DFT results

Within AM05, hexagonal Sc₂MgC₂ (No. 187) ((0001) in-plane biaxial strain of +0.5%) is found to have a V/N of 15.5 A^3/atom.